Calculated properties

1. BaLaIn₂ in #123: r2SCAN B_0 35 GPa
2. Sc₄AuGa₃ in #25: r2SCAN B_0 86 GPa
3. ScRh₃Ga₂ in #164: r2SCAN B_0 190 GPa
4. La₄RhIrTe₂ in #10: r2SCAN+rVV10 B_0 68 GPa
5. GdPd₂Si in #62: r2SCAN B_0 132 GPa
6. Y5Mg4Ga in P4/mmm: r2SCAN B_0 48 GPa
7. CoPt in #12: r2SCAN B_0 218 GPa
8. Sr₄Rh₂HfO₉ in #150: r2SCAN B_0 112 GPa
9. Ru₉Al₃B₈ in #189: r2SCAN B_0 286 GPa
10. Hf₂Rh₆C in #225: r2SCAN B_0 249 GPa
11. C14H12Cl2O2 in P-1: r2SCAN+rVV10 B_0 13 GPa
12. La₄PSeS₂ in #10: r2SCAN+rVV10 B_0 81 GPa
13. Ti₂PdZn₈ in #12: r2SCAN B_0 113 GPa
14. BaSr2 in Immm: r2SCAN B_0 10 GPa
15. aluminium monotelluride in #160: r2SCAN+rVV10 B_0 25 GPa
16. TbMoO₄Br in #2: r2SCAN B_0 56 GPa
17. Ti₅BSb₃ in #193: r2SCAN B_0 126 GPa
18. BaCa₆Mg₆ in #71: r2SCAN B_0 24 GPa
19. MoRu₃ in #194: r2SCAN B_0 321 GPa
20. CaGa₂Sn in #123: r2SCAN B_0 50 GPa
21. EuAg4Sb2 in R-3m: r2SCAN B_0 60 GPa
22. Sr8Bi5As in I-4: r2SCAN+rVV10 B_0 34 GPa
23. CsCa(CO₃)F in #189: r2SCAN B_0 54 GPa
24. NiSnF₄ in #2: r2SCAN+U B_0 38 GPa